intermetallic MgPd2Ga8 (C2/m, no. 12) by DFT (r2SCAN) -> colour CIELAB (L*) 87, colour CIELAB (a*) 0.00, colour CIELAB (b*) -1, colour CIELAB (C*) 1
SrCaCuGe2Si (Fmmm, no. 69) by DFT (r2SCAN) -> colour CIELAB (L*) 73, colour CIELAB (a*) -1, colour CIELAB (b*) -2, colour CIELAB (C*) 3